DFT results

When C18H12O4S4 in P-1 is calculated with hybrid DFT (HSE06), the calculated smallest direct band-gap energy Eg,dir is 3.17 eV and the calculated E_gap with SO coupling is 2.97 eV.
We ran hybrid DFT (HSE06) on Na2MnCr2Se6 in C2/m and found that its calculated smallest direct band-gap energy Eg,dir is 0.59 eV.